r²SCAN predicts that orthorhombic LaPdAg (Pmma) has a ρ × λ (worst axis) of 24.7 ×10⁻¹⁶ Ω m².

r2SCAN+U predicts that cubic Ca₃Mo₂Si₃O₁₂ (Ia3̄d) has a rate of change of the band gap with pressure of 10.6 meV/GPa, a calculated bandgap volume deformation potential αV of -1.54 eV, a calculated change in the smallest direct energy gap per unit volumetric strain of -1.48 eV, a relative change in magnetic moment per unit volumetric strain, (dM/M)/(dV/V) of 0.05 and a bulk modulus B of 146 GPa.

r2SCAN+rVV10 predicts that Co2VS3 (P21/m) has an average atomic basin volume of cobalt from Bader analysis of 11.3 Å3, an average atomic basin volume of vanadium from Bader analysis of 9.4 Å3 and an average atomic basin volume of sulfur from Bader analysis of 23.2 Å3.

r2SCAN + SOC predicts that triclinic C₄₁H₃₅FeNP₂ (P1) has a spin splitting of the valence band of 0.00 meV and a SOC-induced conduction-band spin splitting of 4 meV.

r²SCAN gives monoclinic CsAs₃O₈ (C2/c) a Bader partial charge averaged over Cs sites of 0.93 e, a Bader partial charge averaged over As sites of 2.87 e and a Bader partial charge averaged over O sites of -1.19 e.

r²SCAN gives tetragonal FePd₉Sn₂ (P4/mmm) a DOS at the Fermi level of 0.46 per eV per atom.

r2SCAN+U shifted to the HSE06 gap gives Zn2MnWO6 (P21/c) a refractive index at 50° from [001] at a wavelength of 589 nm of 2.33, a n (λ = 589 nm, E at 17° to a) of 2.49 and a RI at 589 nm (along b) of 2.50.

r²SCAN gives orthorhombic LaPd₅Ga₇ (Imm2) a cell volume per atom of 16.8 Å^3/atom.